Computed values

Within DFT-r2SCAN, BeCo2Si in #225 is found to have a modulus of elasticity in shear of 137 GPa and a Young's modulus of 346 GPa. Within DFT-r2SCAN, the (001) FeSiSm surface in #129 is found to have an Ead of F using r²SCAN of -2.585 eV. BaCuS3Y in #63 was studied in DFT-HSE06, where its calculated direct gap Eg^dir equals 2.36 eV and its calculated energy gap including spin-orbit interaction equals 2.10 eV. TiSe2 in R-3m was studied in r2SCAN+rVV10, where its magnetic moment equals 0.00 μB per atom.